First-principles data

Q: What does rev-vdW-DF2 give for the dissociation of adsorbed IrH(PF₃)₃ into adsorbed Ir(PF₃)₃ and H on Ir(111)?
A: The Ir-H distance in the transition state (breaking bond) is 2.18 Å, the magnitude of the transition state's imaginary frequency (rigid slab) is 144 cm-1, the net Bader charge on the adsorbate in the transition state is 0.18 e and the zero-point correction to the forward barrier is -0.01 eV.